Computed values

monoclinic ordered Sn₀.₄Ge₀.₆S₀.₄Te₀.₆ (Cm, No. 8) was studied in PBEsol, where its transverse elastic wave velocity in the polycrystal equals 1.983 km/s and its ΘD (elastic) equals 223.9 K. trigonal Tl₃In₅S₄ (P3m1, No. 156) was studied in PET-MAD-S 1.6 (machine-learned potential), where its transverse elastic wave velocity in the polycrystal equals 1.433 km/s and its ΘD (elastic) equals 158.0 K.